First-principles data

When a substitutional boron impurity at the tin site (B_Sn) in orthorhombic Ca₂SnO₄ in #55 (sublattice concentration 1/4) is calculated with DFT-HSE06, the computed HOMO-LUMO gap is 2.416 eV, the net μ_spin per cell is 1 Bohr magnetons and the maximum site-projected spin moment is 0.465 Bohr magnetons.